At the DFT-r2SCAN level, orthorhombic Sr₂MgNi₂ (Immm) shows a PDOS(EF) of strontium 4d orbitals per eV per atom of Sr of 0.43 and a PDOS(EF) of nickel 3d orbitals per eV per atom of Ni of 0.47.
At the r2SCAN+rVV10 level, rhombohedral CsK₂Pt₃P₂ (R3̄m) shows an average Bader charge of Cs of 0.72 e, an average Bader charge of K of 0.76 e, an average Bader charge of Pt of -0.39 e and an average Bader charge of P of -0.54 e.
At the DFT-HSE06 level, monoclinic SrCa₅Te₆ (C2/m) shows a calculated band-gap energy of 2.31 eV.
According to DFT-r2SCAN, Mg2Rh5SnP2 (P4/mbm) has a worst-axis resistivity scaling figure of merit ρ0 × λ of 39.4 ×10⁻¹⁶ Ω m².
At the DFT-r2SCAN level, Ni3Zn2Al8 (Cmmm) (remark: metallic, and in good metals electrons carry most of the heat) shows a B/G ratio of 1.67, a longitudinal elastic wave velocity (vl) of 6.65 km/s, a speed of sound (transverse waves) of 3.84 km/s, a Debye-averaged speed of sound of 4.26 km/s, a Debye temperature TD of 516 K and a minimum lattice thermal conductivity κ_min of 1.3 W m⁻¹ K⁻¹.
According to DFT-r2SCAN, orthorhombic ordered SrHf₀.₂₅Ti₀.₇₅O₃ (Cmmm) has a distance to the convex hull of 22 meV per atom, an atomisation energy per atom of 6.57 eV/atom, a theoretical density of 5.76 g/cc and a formation energy E_f calculated with spin–orbit coupling (SOC) of -3.481 eV/atom.
At the DFT-r2SCAN level, trigonal MnRh₃Al₂ (P3̄m1) shows a stiffness matrix element C11 of 354 GPa, a stiffness matrix element C12 of 132 GPa, a stiffness matrix element C13 of 121 GPa, a stiffness matrix element C33 of 361 GPa, a stiffness matrix element C44 of 107 GPa and a stiffness matrix element C14 of -11.9 GPa.
At the DFT-r2SCAN level, tetragonal Nb₂VFe₅B₂ (P4/mbm) shows a first-neighbor distance r(Fe–B) of 2.08 angstrom, a first-neighbor distance r(V–Fe) of 2.46 angstrom and a first-neighbor distance r(Nb–B) of 2.48 angstrom.
At the DFT-r2SCAN level, tetragonal Ca₂CuZn₄Si₃ (P4̄m2) shows a ratio of absorption cross-section to particle volume for a small sphere suspended in water at wavelengths of 400 to 700 nm of 11 μm²/μm³ and a ratio of absorption cross-section to particle volume for a small sphere suspended in water at wavelengths of 700 to 1350 nm of 8.5 μm²/μm³.
According to DFT-r2SCAN, tetragonal Ta₅Mo₄Ni (P4/mmm) has a N(EF) with SOC of 0.68 per eV per atom.
According to r2SCAN+rVV10, monoclinic Rb₃TcCl₇ (Cm) has a first-neighbor distance r(Tc–Cl) of 2.35 angstrom and a first-neighbor distance r(Rb–Cl) of 3.20 angstrom.
According to r2SCAN shifted to the HSE06 gap, monoclinic Mg₂NbPd₃Sb₃ (Cc) has a calculated absorption edge offset above Eg of 0.29 eV, a lowest photon energy with direct absorption coefficient α_dir ≥ 10 μm⁻¹ of 1.12 eV, a coefficient of direct absorption for 589 nm light of 51 per μm and a maximum theoretical PV efficiency for a 0.5-micrometer-thick absorber (direct absorption only) of 19.9 %.
According to DFT-r2SCAN, monoclinic Ca₃Rh₂Ga₄ (C2/m) has a first-neighbor distance r(Rh–Ga) of 2.44 angstrom, a first-neighbor distance r(Ca–Rh) of 3.08 angstrom and a first-neighbor distance r(Ca–Ga) of 3.11 angstrom.
At the r2SCAN+rVV10 level, CuSnGeTe3 (P21/m) shows an electric field gradient Vzz at Cu of -2.71 ×10²¹ V/m², a ηQ(Cu) of 0.85, an abs(CQ) for Cu of 14.4 MHz, a frequency of the uppermost Cu NQR line of 8.02 MHz, an electric field gradient Vzz at Sn of -4.05 ×10²¹ V/m² and a ηQ(Sn) of 0.33.
At the r2SCAN+rVV10 level, orthorhombic AgN₂Br (Amm2) shows a hole density-of-states effective mass of 2.5 m_e, a hole effective density of states (Nv) at 300 K of 9.8e+19 cm⁻³ and an energy spacing of the two uppermost valence bands of 0.08 eV.
According to DFT-r2SCAN, La2CuInSe5 (Pnma) has a first-neighbor distance r(Cu–Se) of 2.40 angstrom, a first-neighbor distance r(In–Se) of 2.70 angstrom and a first-neighbor distance r(La–Se) of 3.05 angstrom.
At the r2SCAN+rVV10 level, the 155Gd Mössbauer spectrum of KGdGeSe4 (P21) shows a Gd isomer shift relative to the SmPd₃ source of 0.57 mm/s, a Gd quadrupole interaction eQV_zz of -3.17 mm/s, an electric field gradient Vzz at Gd of -7.20 ×10²¹ V/m² and a ηQ(Gd) of 0.48.
At the DFT-r2SCAN level, rhombohedral Rh₃Se₈ (R3̄) shows a rigidity modulus of 54.1 GPa, an elastic modulus (E) of 135 GPa, a Poisson ratio of 0.24, a theoretical density of 7.16 g/cc, a B of 87.7 GPa and a universal anisotropy index A^U of 0.41.
At the r2SCAN+rVV10 level, rhombohedral Mn₃CrS₈ (R3̄m) shows an electric field gradient Vzz at Mn of -1.61 ×10²¹ V/m², a ηQ(Mn) of 0.55, an abs(CQ) for Mn of 12.8 MHz, a frequency of the uppermost Mn NQR line of 3.66 MHz, an electric field gradient Vzz at Cr of 1.87 ×10²¹ V/m² and a ηQ(Cr) of 0.96.
According to DFT-HSE06, rhombohedral NaTi₂V₃O₁₂ (R3̄c) has a calculated Eg (direct) of 3.79 eV and a calculated SOC-corrected band gap of 3.59 eV.
At the DFT-r2SCAN level, orthorhombic Y₂HfN₃ (Immm) shows a N(EF) with SOC of 0.18 per eV per atom and a cohesive energy with SOC of 6.71 eV/atom.
At the DFT-r2SCAN level, tetragonal Hf₄Pd (I4/mmm) shows a calculated SOC-corrected band gap of 0.00 eV.
At the r2SCAN+rVV10 level, rhombohedral Sb₄As₃ (R3̄m) shows an average Bader charge of Sb of 0.27 e and an average Bader charge of As of -0.36 e.
At the DFT-r2SCAN level, orthorhombic ordered YGe₀.₂₅Si₀.₇₅ (Pmm2) shows a worst-axis resistivity scaling figure of merit ρ0 × λ of 71.4 ×10⁻¹⁶ Ω m².
At the r2SCAN+rVV10 shifted to the HSE06 gap level, rhombohedral Li₃Y₃NpTe₈ (R3̄m) shows a calculated absorption edge offset above Eg of 0.29 eV, a lowest photon energy with direct absorption coefficient α_dir ≥ 10 μm⁻¹ of 2.09 eV, a coefficient of direct absorption for 589 nm light of 11 per μm and a maximum theoretical PV efficiency for a 0.5-micrometer-thick absorber (direct absorption only) of 23.8 %.
According to r2SCAN+rVV10, trigonal Cs₂AgAlCl₆ (P3̄m1) has an electric field gradient Vzz at Cs of 5.29 ×10²¹ V/m², a ηQ(Cs) of 0.00, an abs(CQ) for Cs of 0.438 MHz, a frequency of the uppermost Cs NQR line of 0.094 MHz, an electric field gradient Vzz at Ag of -3.00 ×10²¹ V/m² and a ηQ(Ag) of 0.00.
At the r2SCAN+rVV10 level, monoclinic La₆BiAs₂Te₃ (C2/m) shows an average Bader charge of La of 1.56 e, an average Bader charge of Bi of -1.59 e, an average Bader charge of As of -1.84 e and an average Bader charge of Te of -1.38 e.
According to DFT-r2SCAN, CoZnSb (Pnma) has an average Bader charge of Co of -0.22 e, an average Bader charge of Zn of 0.32 e and an average Bader charge of Sb of -0.10 e.
According to DFT-r2SCAN, Gd2Co3Zn14 (R-3m) has a density of states at the Fermi energy of 0.39 per eV per atom.
According to DFT-r2SCAN, rhombohedral BaSr₃Zn₃ (R3̄m) has an E_f of -0.11 eV/atom.
According to r2SCAN+U, monoclinic Ti₃O(PO₄)₃ (P2₁/m) has a largest sphere-integrated spin magnetisation of 0.68 μ_B, a mean spin splitting ⟨ΔEs⟩ of the filled bands (topmost 1 eV) of 0.001 eV, an average spin splitting within 1 eV above the conduction band minimum of 0.002 eV and a relative energy of the lowest-lying non-altermagnetic spin structure (lowest altermagnet taken as zero) of 0.0 meV per magnetic atom.
At the DFT-r2SCAN level, Sr2ErRuO6 (P21/c) shows a stiffness matrix element C46 of 3.9 GPa.